Calculated properties

Q: What does DFT (LDA) give for Ge3S2BrCl [Cm]?
A: The calculated minimum vertical band gap is 0.716 eV.

Task: estimate the DFT-PBEsol result for K2RbNbO4 [I-4].
Answer: shear modulus (VRH average) 10.21 GPa, VRH Young's modulus 27.78 GPa, elastic tensor component C11 42.68 GPa, elastic tensor component C12 25.81 GPa and elastic tensor component C13 28.92 GPa

Q: What does DFT (LDA) give for scheelite-type CaMoO4 [I41/a] (remark: doubtful)?
A: The directionally averaged hole effective mass (harmonic mean) is 2.007 m0.

Q: What does r2SCAN-L give for AlPSSe3 [P1]?
A: The volume per atom is 26 Å3/atom.